Simulation summary

Task: estimate the r²SCAN result for TaMnFeGe (F-43m).
Answer: distance to the next valence band 0.00 eV

Q: What does r²SCAN give for zinc metaphosphate (ZnP2O6) (Cc)?
A: The distance to the next valence band is 0.00 eV.

Q: What does r2SCAN+rVV10 give for Fr2RbTlCl6 (Fm-3m)?
A: The distance to the next valence band is 0.00 eV.

Q: What does r²SCAN give for bismuth oxyfluoride (BiOF) (R-3m)?
A: The distance to the next valence band is 0.64 eV.

Task: estimate the r2SCAN+rVV10 result for C14H14Cl4O (P-1).
Answer: distance to the next valence band 0.12 eV

Q: What does r2SCAN+rVV10 give for Ag3SbCl8 (C222)?
A: The distance to the next valence band is 0.29 eV.

Q: What does r²SCAN give for Al2Si2O7 (C2/c)?
A: The distance to the next valence band is 0.00 eV.

Q: What does r²SCAN give for La3ZnAlS7 (P63)?
A: The distance to the next valence band is 0.00 eV.